CuAg3V4O12 (Immm, no. 71) by PBEsol (remark: doubtful: the average over energy may be far from the value at the Fermi level itself, and can even change the other way) → average DOS within approximately ±0.4 eV of the Fermi level 0.376 states/eV per atom
Ti2MoCo6Ni3 (R3m, no. 160) by r2SCAN → average DOS within approximately ±0.4 eV of the Fermi level 0.853 states/eV per atom, G_Hill 123.6 GPa, Hill Young's modulus EH 317.5 GPa, elastic modulus C11 420.2 GPa, elastic modulus C12 167.3 GPa, elastic modulus C13 142.0 GPa
NbMoSi2C4 (P3m1) by HSE06 → average DOS within approximately ±0.4 eV of the Fermi level 0.299 states/eV per atom
LaZnSb (P63/mmc, no. 194) by HSE06 → average DOS within approximately ±0.4 eV of the Fermi level 0.337 states/eV per atom
ScCo2C (P6222, no. 180), +2.4% uniaxial deformation along [1-100] by LDA → average DOS within approximately ±0.4 eV of the Fermi level 0.898 states/eV per atom
Ca3NbFe2S9 (P-3m1, no. 164) by r2SCAN → average DOS within approximately ±0.4 eV of the Fermi level 0.369 states/eV per atom, DOS spin polarization near EF -29.76 %, maximum atom-resolved spin moment 3.257 μ_B
ZnIrBr6 (P-3, no. 147) by LDA → average DOS within approximately ±0.4 eV of the Fermi level 0.665 states/eV per atom
Mn3Fe7Ni2Pd2 (P4mm) by r2SCAN → average DOS within approximately ±0.4 eV of the Fermi level 0.525 states/eV per atom, DOS spin polarization near EF -10.71 %
MoSi2 (Pnma, no. 62) by MS0 → average DOS within approximately ±0.4 eV of the Fermi level 0.092 states/eV per atom
Sc2Mo2BC2 (P1) by HSE06 → average DOS within approximately ±0.4 eV of the Fermi level 0.350 states/eV per atom
ScZr5Co6 (Immm, no. 71), FM state by PBEsol → average DOS within approximately ±0.4 eV of the Fermi level 0.997 states/eV per atom, DOS spin polarization near EF -2.06 %, maximum atom-resolved spin moment 0.456 μ_B
PdSiTe (Pca21), +2% biaxial strain in the (100) plane by HSE06 (remark: doubtful: the average over energy may be far from the value at the Fermi level itself, and can even change the other way) → average DOS within approximately ±0.4 eV of the Fermi level 0.143 states/eV per atom
RuCoNi2Si8 (R-3m), at 6 GPa by LDA → average DOS within approximately ±0.4 eV of the Fermi level 0.259 states/eV per atom
Ti2TaMoC3 (P-1), P-1 order with 80% unlike pairs by LDA → average DOS within approximately ±0.4 eV of the Fermi level 0.440 states/eV per atom
SrCa3Ir2Ag2N2 (Pmma) by PBEsol → average DOS within approximately ±0.4 eV of the Fermi level 0.381 states/eV per atom, G_Hill 44.74 GPa, Hill Young's modulus EH 114.2 GPa, ω_max(Γ) of the simulation cell 923.5 cm-1, ΔE vs. Fmmm order -5.575 meV per atom, Poisson's ratio νH in the Hill approximation 0.276
FePt3Pd12 (P4/mmm, no. 123), at 2.5 GPa by r2SCAN → average DOS within approximately ±0.4 eV of the Fermi level 1.146 states/eV per atom, DOS spin polarization near EF -24.21 %, maximum atom-resolved spin moment 3.495 μ_B